Calculated properties

* tetragonal MnPPd [P4/nmm], neutral Vac_Pd center, 24-atom cell, from the pure elements: PBEsol energy of formation 1.38 eV
* tetragonal NbPt12Ti3 [P4/mmm], neutral Vac_Ti center (site 2 of 2), 32-atom cell, from the pure elements: PBEsol energy of formation 2.64 eV
* B-ditantalum pentoxide [C2/c], neutral O_i center, 28-atom cell, Ta-rich: PBEsol energy of formation 5.63 eV
* orthorhombic ClF3K2Pd [Amm2], neutral Vac_Cl center, 28-atom cell, from the pure elements: vdW-DF (remark: doubtful: it includes the strain energy of another functional's geometry) energy of formation 2.50 eV
* rhombohedral Al3MoSc2 [R-3m], neutral Sc_Al center, 24-atom cell, from the pure elements: MS-B86bl (remark: doubtful: it includes the strain energy of another functional's geometry) energy of formation 1.78 eV
* tetragonal AuGe5Y8 [I-4], neutral Vac_Y center (next to 1 Au and 2 Ge), 28-atom cell, from the pure elements: r²SCAN+SOC (remark: doubtful: it includes the strain energy of another functional's geometry) energy of formation 2.78 eV
* orthorhombic Co3RuSi8 [Fmmm], neutral Si_Co center (site 2 of 2), 24-atom cell, from the pure elements: PBEsol energy of formation 1.83 eV
* monoclinic Au2CuNi3Sn2 [Pm], neutral Vac_Au center (next to 2 Au, 6 Ni and 4 Sn), 32-atom cell, from the pure elements: TM (remark: doubtful: it includes the strain energy of another functional's geometry) energy of formation 0.56 eV